DFT results

Hg₂MgSe₃ in Imm2, Hg-site vacancy by HSE (remark: further charges may be stable) → transition level (4+/2+) above E_v 0.04 eV, transition level (4+/2+) below E_c 0.93 eV, transition level (2+/0) above E_v 0.43 eV, transition level (2+/0) below E_c 0.54 eV, transition level (0/2-) above E_v 0.64 eV, transition level (0/2-) below E_c 0.33 eV